Computed values

Within DFT (r2SCAN), In on V's site in V2AlC (P63/mmc) is found to have an In site moment, m(In) of 0 μB, a trace of the relaxation volume tensor of 9.7 Å3, a shortest In-C interatomic distance of 2.33 angstrom, a shortest In-Al interatomic distance of 2.66 angstrom and a shortest In-V interatomic distance of 2.91 angstrom.